Computed values

Crystal, Space group, System, Functional, Remark, Result
chlorine occupying aluminum sites at a Σ7 (321)/[-111] symmetrical tilt boundary in NiAl with the CsCl structure, -, GB solute coverage = 3.26 atoms nm⁻², LAK + Landauer transport, the same calculation in r2SCAN missed its lab check on pure metals' clean boundaries; the solute changed the boundary's structure; may not be converged, specific resistance added to the clean boundary's 0.199 fΩ m²; specific resistance 0.990 fΩ m²; mean electron reflection probability 50.8 %; Landauer conductance per area 0.5133 ×10¹⁵ S/m²
β-Ga2O3, C2/m, "P on O's site, charge +1, on the O site with 3 Ga at 1.84 to 1.94 Å, atom: P with 1 O at 1.74 Å and 3 Ga at 2.22 to 2.24 Å, part of the defect", HSE06 ΔSCF on r²SCAN geometries, "such values missed their lab check, which had only other elements", core-level P 2p binding-energy shift (relative to P on Ga's site at charge +2) -4.54 eV
intact In–O bond near the amorphous Al2O3/amorphous InGaZnO4 interface, -, "2.0 Å into the amorphous InGaZnO4 from interface 1, total charge 0, reaction: In-O + NH3 → In-NH2 + H-O", RPBE + transition-state theory with a kT/h prefactor, "one path at one site in one model; the bonds that change differ from those named; an end point may not be fully relaxed; more than one step, with one saddle converged; not checked against measurements", log10 of the zero-point-corrected forward rate per second (at 125 °C) 2.8; log10 of the zero-point-corrected forward rate per second (at 400 °C) 7.2
one Sb atom on defect-free freestanding single-layer GaS, -, "adsorption configuration, supercell of 64 atoms excluding the adatom", HSE06+rVV10 on r²SCAN+rVV10 geometries, -, highest filled level relative to the vacuum (on the atom's side) -5.89 eV; lowest empty level relative to the vacuum (on the atom's side) -3.65 eV
"In-Ga-Zn oxide (amorphous, 5:1:3 metal atomic ratio)", -, "O vacancy (charge +1; the missing O was bonded to 2 In and 2 Zn; nearest metals Zn at 1.7 Å, In at 2.1 Å, In at 2.2 Å, Zn at 2.9 Å and Zn at 3.4 Å)", r²SCAN, not checked against measurements; a learned potential made the glass; the structure isn't a minimum in HSE06; it may ionize in a larger cell; this form is never the stable one in HSE06, "standard deviation of the whole ESR pattern from In, Ga and H hyperfine splittings 151.8 mT; standard deviation of the whole ESR pattern from In, Ga and H hyperfine splittings (without the nucleus that adds most) 28.6 mT; participation ratio of the spin (as a share of a cell of about 170 atoms) 0.091"
4H-carborundum, -, "Ti substituting for Si (TiSi), 4H, Si(k) site, neutral charge state", PBEsol (partly with r²SCAN force constants) + T-matrix, "not checked against measurements; from a small supercell, whose images affect the defect strongly", resonant phonon-scattering frequency 5.9 THz
dissociative electron attachment to gas-phase PHBr yielding PH⁻ + Br, -, -, B2GP-PLYP-D3(BJ)//ωB97X-D3(BJ), not checked against measurements, thermochemical threshold energy at 0 K 1.77 eV
2×1-reconstructed (100) face of silicon with each row consisting of identically oriented OH–Si–Si–H dimers, -, "band of the O-H stretch of OH bonded to Si (2 modes per cell) at the reacting site before the step O-H* + Hf(NEtMe)4 → O-Hf(NEtMe)3* + HNEtMe, cell area 1.2 nm²", GGA-PBEsol, -, mean length of the stretching bonds 0.974 Å
"SiCl4 adsorbed on hydroxylated α-Al2O3(0001), with 5.1 terminal OH and 5.1 bridging OH per nm²", -, "coverage 0.73 per nm², intact", r²SCAN+rVV10, "at best metastable, as a reacted form is lower in r2SCAN+rVV10", net Bader charge on the adsorbate 0.00 e; vacuum level shift on adsorption 0.57 eV
the gas-phase reaction Ti(NMe2)4 + NH3 → Ti(NH2)(NMe2)3 + HNMe2, -, -, r²SCAN-D4//PBE0-D3(BJ), not checked against measurements, reaction enthalpy at 298 K 13.7 kJ/mol
monoclinic HfO2, P21/c, "interstitial Co, charge +2, spin 1/2, about Ci symmetry, nucleus: O with 1 Co at 1.87 Å and 3 Hf at 2.14 to 2.19 Å, 1.87 Å from the atom with the most spin, mean of 2 alike", DD-PBE0 on HSE06 geometries, -, isotropic ¹⁷O hyperfine coupling a -0.75 MHz; axial ¹⁷O hyperfine coupling b (A∥ = a + 2b) -2.71 MHz; quadrupole coupling eQVzz/h of ¹⁷O -3.63 MHz; net spin on the atom (in its Voronoi cell) -0.007 electrons
amorphous In2O3, -, "O atom (bonded to 4 In; 3.03 Å from the defect) at an O vacancy holding one H (charge -1; as H on metal; the missing O was bonded to 3 In; nearest metals In at 2.1 Å, In at 2.4 Å, In at 2.5 Å, In at 3.2 Å and In at 3.6 Å)", LAK on r²SCAN geometries, "such values missed their lab check; a learned potential made the glass; it may ionize in a larger cell; metals trap two of the electrons, and in HSE06 such forms are almost never as stable as charge +1; includes a lasting rearrangement of the glass", quadrupole coupling C_Q of ¹⁷O -2.73 MHz
MoO2F2* + H* → MoO2F* + HF* on Mo(110) predosed to 10.7 H per nm², -, surface cell area 1.12 nm², RPBE//rev-vdW-DF2, "the barrier may be too high, as the path starts above the reactants' lowest state; only an estimate, as no saddle converged", activation barrier from the separately adsorbed reactants 2.07 eV
o-phase Hf0.5Zr0.5O2 MIM stack with TiN(111) as both electrodes, -, Ti atom (bonded to 3 N at 2.02 to 2.10 Å and 2 O at 2.12 to 2.27 Å; in the electrode's outer plane that the polarization points away from) in a stack, r²SCAN ΔSCF, atoms' shifts narrowly missed their lab check; one small model of the interface; the stack's own moments are left out, "core-level Ti 2p3/2 binding energy (from the Fermi level, calibrated to one measured line) 454.73 eV; core-level Ti 2p binding-energy shift (relative to the mean line inside the electrode) -0.39 eV"
solid W(C5H5)(CF3)(CO)3 (CF3 has SMILES F[C-](F)F), -, "molecular crystal, space group P1, 1 formula unit per primitive cell, hypothetical packing copied from the Mo analogue", rev-vdW-DF2, "this method missed its lab check on differences between like compounds; probably too high, as the crystal has no thermal expansion or disorder", sublimation entropy at 298 K and 1 bar 205 J/(mol K)
gas-phase dissociation Ga(NMe2)3 → Ga(NMe2)2 + NMe2, -, -, r²SCAN-D4//ωB97X-D3(BJ), not checked against measurements, bond dissociation energy at 0 K 2.84 eV